PET-MAD-S 1.6 (machine-learned potential) predicts that ordered CsCd₀.₅Hg₀.₅H₃ (Fm3̄m, No. 225) (remark: without LO-TO splitting) has a highest zone-center phonon frequency of 948 cm-1. DFT-LDA gives ordered Hg₀.₅Zn₀.₅Te (P4̄m2, No. 115) (remark: without LO-TO splitting) a highest zone-center phonon frequency of 183 cm-1. PET-OMat-S (machine-learned potential) gives CaEuAl₈ (Cmmm, No. 65) (remark: without LO-TO splitting) a highest zone-center phonon frequency of 387 cm-1. PET-OMat-S (machine-learned potential) predicts that WTa3O8 (Pmmm) (remark: without LO-TO splitting) has a highest zone-center phonon frequency of 760 cm-1. GGA-PBEsol predicts that InBNSb (P3m1, No. 156) ((0001) plane strained biaxially by +2.4%) (remark: without LO-TO splitting) has a highest zone-center phonon frequency of 845 cm-1. MACE-MPA-0 (machine-learned potential) gives ordered Ta₀.₅Nb₀.₅C (P4/mmm, No. 123) (remark: without LO-TO splitting) a highest zone-center phonon frequency of 538 cm-1. SevenNet-l3i5 (machine-learned potential) gives InAl5Sb2As4 (Pmm2) (remark: without LO-TO splitting) a highest zone-center phonon frequency of 345 cm-1. GFN1-xTB (tight binding) predicts that TiSi₃C₄ (R3m, No. 160) (remark: without LO-TO splitting) has a highest zone-center phonon frequency of 791 cm-1. PET-OMat-S (machine-learned potential) gives Cd₂BiCl (P6̄m2, No. 187) (remark: without LO-TO splitting) a highest zone-center phonon frequency of 155 cm-1. MACE-MPA-0+D3(BJ) (machine-learned potential) gives ordered Ba₀.₅Ca₀.₅Sb₂O₆ (P3̄1m, No. 162) (remark: without LO-TO splitting) a highest zone-center phonon frequency of 656 cm-1. PET-OMat-S (machine-learned potential) gives TaWNi₆ (P6̄m2, No. 187) (remark: without LO-TO splitting) a highest zone-center phonon frequency of 260 cm-1. MACE-MPA-0 (machine-learned potential) predicts that VCo₂Si₆ (P3̄m1, No. 164) (remark: without LO-TO splitting) has a highest zone-center phonon frequency of 370 cm-1.